Calculations on rhombohedral AuPd$_{3}$Sr$_{2}$ (space group R$\bar{3}$m) with DFT-r2SCAN yield a shortest Pd–Au distance of 2.79 Å and a shortest Sr–Pd distance of 3.27 Å. With DFT-r2SCAN, we obtain for hexagonal Al$_{9}$Co$_{2}$Eu (space group P6/mmm) a shortest Co–Al distance of 2.26 Å and a shortest Eu–Al distance of 3.49 Å.